DFT results

When Bi2O2(AsO4) (P21/c) is calculated with DFT-HSE06, the calculated band gap is 0.00 eV.